* DyAgSn in P63mc: r2SCAN imaginary part of the interband dielectric function at 3 eV 13, imaginary part of the interband dielectric function at 5 eV 8.5
* orthorhombic Sb4TeY5 in Immm, #71: r²SCAN+rVV10 light transmittance τv of a 10 nm layer 36 %, hyperbolic spectral bandwidth Δ(ħω) 0.00 eV, avg. Im ε_inter for λ from 800 to 2500 nm 3.1